First-principles data

We ran r2SCAN+rVV10 on rev-vdW-DF2 geometries on an ordered monolayer of the carboxylic acid C11H5F17O2 (R-COOH → RCOO* + ½ H2, R = 1H,1H,2H,2H-perfluorodecyl) on bare Re(0001) (2.54 molecules per nm², 1 per cell) (remark: not checked against measurements) and found that its reaction energy per molecule relative to the uncoated surface and gas-phase molecules (negative = favorable) is -2.31 eV and its work function of the bare surface is 5.17 eV.

When an ordered monolayer of the thiol C12H26S (R-SH → RS* + H*, R = dodecyl, H* on a surface anion) on bare RuO2(110) (5.1 molecules per nm², 2 per cell) is calculated with optB88-vdW on rev-vdW-DF2 geometries (remark: not checked against measurements; r2SCAN+rVV10's magnetism here may be an artefact; a packing that reacted further is lower, so the layer may not last; without spin, though the layer may be magnetic), the reaction energy per molecule relative to the uncoated surface and gas-phase molecules (negative = favorable) is -3.12 eV.

We ran r2SCAN+rVV10 on rev-vdW-DF2 geometries on an ordered monolayer of the carboxylic acid C12H24O2 (R-COOH → RCOO* + ½ H2, R = undecyl) on bare Au(111) (3.92 molecules per nm², 2 per cell) (remark: not checked against measurements; without the herringbone reconstruction) and found that its reaction energy per molecule relative to the uncoated surface and gas-phase molecules (negative = favorable) is -0.67 eV and its work function of the bare surface is 5.30 eV.

We ran optB88-vdW on rev-vdW-DF2 geometries on an ordered monolayer of the alkyne C14H26 (R-C≡CH → RCC* + ½ H2, R = dodecyl) on bare Ta(110) substrate (coverage 5.21 molecules nm⁻², 2 per surface cell) (remark: not checked against measurements) and found that its reaction energy per molecule relative to the uncoated surface and gas-phase molecules (negative = favorable) is -5.00 eV.

We ran BEEF-vdW on rev-vdW-DF2 geometries on an ordered monolayer of the amine C18H39N (R-NH2 → RNH2*, R = octadecyl) on bare (001)-oriented monoclinic ZrO2 surface (coverage 3.73 molecules nm⁻², 1 per surface cell) (remark: not checked against measurements; the surface may rebuild to a lower form) and found that its reaction energy per molecule relative to the uncoated surface and gas-phase molecules (negative = favorable) is -2.27 eV.

When an ordered monolayer of the aminosilane C15H33NSi (O-H* + R-SiMe2(NMe2) → O-SiMe2R* + HNMe2, R = undec-10-enyl) on surface-hydroxylated alpha-Al2O3(0001) with bridged OH groups at an areal density of 15.3 nm⁻² (coverage 2.04 molecules nm⁻², 2 per surface cell) is calculated with BEEF-vdW on rev-vdW-DF2 geometries (remark: not checked against measurements), the reaction energy per molecule relative to the uncoated surface and gas-phase molecules (negative = favorable) is -0.60 eV.

We ran r2SCAN+rVV10 on rev-vdW-DF2 geometries on an ordered monolayer of the amine C4H11N (R-NH2 → RNH2*, R = butyl) on bare Rh(111) substrate (coverage 4.02 molecules nm⁻², 1 per surface cell) (remark: not checked against measurements) and found that its reaction energy per molecule relative to the uncoated surface and gas-phase molecules (negative = favorable) is -1.51 eV and its work function of the bare surface is 5.24 eV.

We ran optB88-vdW on rev-vdW-DF2 geometries on an ordered monolayer of the alcohol C12H26O (R-OH → RO* + ½ H2, R = dodecyl) on unmodified NiAl (110) surface (coverage 4.33 molecules nm⁻², 1 per surface cell) (remark: not checked against measurements) and found that its reaction energy per molecule relative to the uncoated surface and gas-phase molecules (negative = favorable) is -2.40 eV.

When an ordered monolayer of the carboxylic acid C7H5F9O2 (R-COOH → RCOO* + ½ H2, R = 1H,1H,2H,2H-perfluorohexyl) on bare Cu(100) substrate (coverage 2.63 molecules nm⁻², 1 per surface cell) is calculated with BEEF-vdW on rev-vdW-DF2 geometries (remark: not checked against measurements), the reaction energy per molecule relative to the uncoated surface and gas-phase molecules (negative = favorable) is -1.04 eV and the work function of the bare surface is 4.73 eV.

We ran BEEF-vdW on rev-vdW-DF2 geometries on an ordered monolayer of the carboxylic acid C3H6O2 (R-COOH → RCOO* + ½ H2, R = ethyl) on bare Ni(111) substrate (coverage 4.81 molecules nm⁻², 1 per surface cell) (remark: not checked against measurements) and found that its reaction energy per molecule relative to the uncoated surface and gas-phase molecules (negative = favorable) is -0.71 eV and its work function of the bare surface is 5.28 eV.

When an ordered monolayer of the thiol C4H10S (R-SH → RS* + ½ H2, R = butyl) on unmodified ZrN (100) surface (coverage 3.18 molecules nm⁻², 1 per surface cell) is calculated with optB88-vdW on rev-vdW-DF2 geometries (remark: not checked against measurements), the reaction energy per molecule relative to the uncoated surface and gas-phase molecules (negative = favorable) is -2.37 eV.

We ran rev-vdW-DF2 on an ordered monolayer of the sulfonic acid C10H5F17O3S (R-SO3H → RSO3* + H*, R = 1H,1H,2H,2H-perfluorodecyl, H* on a surface anion) on unmodified AlN (10-10) surface (coverage 3.24 molecules nm⁻², 1 per surface cell) (remark: not checked against measurements) and found that its reaction energy per molecule relative to the uncoated surface and gas-phase molecules (negative = favorable) is -5.60 eV and its reaction energy per unit area relative to the uncoated surface and gas-phase molecules (negative = favorable) is -18.1 eV/nm².

We ran BEEF-vdW on rev-vdW-DF2 geometries on an ordered monolayer of the silanetriol C10H7F17O3Si (O-H* + R-Si(OH)3 → O-Si(OH)2R* + H2O, R = 1H,1H,2H,2H-perfluorodecyl) on hydroxylated wurtzite ZnO(0001), with 5.6 bridging OH per nm² (coverage 2.22 molecules nm⁻², 2 per surface cell) (remark: not checked against measurements; the polar slab has an unscreened field; the silanes aren't cross-linked; protons moved, so the layer isn't quite the equation's product; includes a rearrangement of the surface) and found that its reaction energy per molecule relative to the uncoated surface and gas-phase molecules (negative = favorable) is -1.87 eV.

When an ordered monolayer of the sulfonic acid C8H18O3S (R-SO3H → RSO3* + H*, R = octyl, H* on a surface anion) on uncovered (0001) surface of the hexagonal phase of La2O3 (coverage 3.74 molecules nm⁻², 2 per surface cell) is calculated with r2SCAN+rVV10 on rev-vdW-DF2 geometries (remark: not checked against measurements; includes a rearrangement of the surface), the reaction energy per molecule relative to the uncoated surface and gas-phase molecules (negative = favorable) is -3.44 eV.

We ran optB88-vdW on rev-vdW-DF2 geometries on an ordered monolayer of the aminosilane C15H35NSi (O-H* + R-SiMe2(NMe2) → O-SiMe2R* + HNMe2, R = undecyl) on 4H-SiC(0001) surface with 1 ML OH (one per outermost Si atom) (coverage 3.05 molecules nm⁻², 1 per surface cell) (remark: not checked against measurements; on the hexagonally stacked one of this polytype's two terraces; the reference surface relaxed to a lower form) and found that its reaction energy per molecule relative to the uncoated surface and gas-phase molecules (negative = favorable) is -1.29 eV.

We ran rev-vdW-DF2 on an ordered monolayer of the phosphonic acid C12H27O3P (R-PO(OH)2 → RPO3* + H2, R = dodecyl) on bare Pt(111) substrate (coverage 5 molecules nm⁻², 1 per surface cell) (remark: not checked against measurements) and found that its reaction energy per molecule relative to the uncoated surface and gas-phase molecules (negative = favorable) is -0.70 eV, its reaction energy per unit area relative to the uncoated surface and gas-phase molecules (negative = favorable) is -3.5 eV/nm² and its work function of the bare surface is 5.98 eV.